DFT results

When a titanium interstitial in baddeleyite-type hafnium dioxide (N↑ − N↓ equivalent to 1 μB at q = +3 and 0 μB at q = +2) is calculated with HSE (remark: the spin is unsure), the total mass-weighted distortion ΔQ (+3/+2) is 2.94 amu^½ Å and the maximum displacement of any atom between the q = +3 and q = +2 geometries is 0.20 angstrom.
When yttrium incorporated on the silicon sublattice in β-trisilicon tetranitride (N↑ − N↓ equivalent to 1 μB at q = 0 and 0 μB at q = -1) is calculated with DD-r2SCAN, the total mass-weighted distortion ΔQ (0/-1) is 1.13 amu^½ Å and the maximum displacement of any atom between the q = 0 and q = -1 geometries is 0.11 angstrom.